DFT results

Task: estimate the LDA result for Mn at the Σ19 (331)[1-10] symmetric tilt grain boundary in fcc Cu (substituting for Cu, 3.59 solute atoms per nm²).
Answer: magnetic moment of the Mn solute 3.22 μB

Q: What does PBEsol give for Mn substituting for Ni at the (101) twin boundary in MnP-type NiSi (0.99 solute atoms per nm²) (remark: a lower structure may exist; the solute's site lies off the boundary plane)?
A: The magnetic moment of the Mn solute is 2.83 μB.